Computed values

amorphous SiO2 with 4.1 Si-CH3 per nm², C atom (in C5H8O2; bonded to O and 3 C; C-O 1.40 Å, C-C 1.50 to 1.52 Å) of reacted acetylacetone (enol) (turned into C6H11O2 (with CH3 from the slab, on Si)), coverage 0.69 per nm² by HSE06 ΔSCF on r²SCAN+rVV10 geometries (remark: not checked against measurements; one small patch, and a learned potential made the glass; other products may be lower) => C 1s photoelectron peak shift on the binding-energy scale, measured from C bonded to O and 2 C in Hacac vapour with heavy neighbours 1.25, 1.43 and 1.50 Å away -1.95 eV